Computed values

With DFT (PBEsol), we obtain for the Ti₄CuSi₄(010) surface (C2/m) (5.4-Å-thick slab) a N(E) within ~0.2 eV of EF of 1.044 states/eV per atom.
With HISS, we obtain for the V₄N₃(100) surface (I4/mmm) (10.1-Å-thick slab) a N(E) within ~0.2 eV of EF of 0.313 states/eV per atom.
Calculations on the Y₂Sc₂CSb₂(100) surface (I4/mmm) (4.4-Å-thick slab) with HSE06 hybrid DFT yield a N(E) within ~0.2 eV of EF of 0.774 states/eV per atom.
With DFT (PBEsol), we obtain for the (111) surface of Sc6Sn2N (Fm-3m) (15.4 Å film) a N(E) within ~0.2 eV of EF of 1.192 states/eV per atom.
With vdW-DF2, we obtain for the Ni₆Cu₅Al(001) surface (Immm) (5.3-Å-thick slab) a N(E) within ~0.2 eV of EF of 1.038 states/eV per atom.
With MS0, we obtain for the LuPb₂(100) surface (I4/mmm) (11.5-Å-thick slab) a N(E) within ~0.2 eV of EF of 0.841 states/eV per atom.
Calculations on the (100) facet of plutonium (Pu) (Fddd) (9.6-Å-thick slab) with r2SCAN meta-GGA yield a N(E) within ~0.2 eV of EF of 2.624 states/eV per atom.
With HSE06 hybrid DFT, we obtain for the Ag₂Cu₃(101) surface (P4/nmm) (11.3-Å-thick slab) a N(E) within ~0.2 eV of EF of 0.205 states/eV per atom.
With HISS, we obtain for the TaW₃(010) surface (Immm) (4.5-Å-thick slab) a N(E) within ~0.2 eV of EF of 0.768 states/eV per atom.
Calculations on the (100) surface of Ni6GeTe2 (I4mm) (5.5 Å film) with DFT (PBEsol) yield a N(E) within ~0.2 eV of EF of 1.012 states/eV per atom.
With DFT-LDA, we obtain for the CoAl₃(0001) surface (P6₃/mmc) (7.5-Å-thick slab) a N(E) within ~0.2 eV of EF of 0.598 states/eV per atom.
With DFT (PBEsol), we obtain for the (11-20) surface of Mg3Ga (P-6m2) (4.8 Å film) a N(E) within ~0.2 eV of EF of 0.462 states/eV per atom.
With r2SCAN meta-GGA, we obtain for the (100) surface of LaRuNiAs2 (P4/nmm) (4.2 Å film) a N(E) within ~0.2 eV of EF of 0.880 states/eV per atom.
With DFT-LDA, we obtain for chromium monosilicide (CrSi) (P4/nmm) a N(E) within ~0.2 eV of EF of 0.431 states/eV per atom and an average vF of 3.148 10⁵ m/s.
With DFT-LDA, we obtain for LaO₃ (Cmcm) a N(E) within ~0.2 eV of EF of 0.182 states/eV per atom.
With vdW-DF-cx, we obtain for the (100) surface of MgPt2Al (I4/mmm) (10.2 Å film) a N(E) within ~0.2 eV of EF of 0.417 states/eV per atom.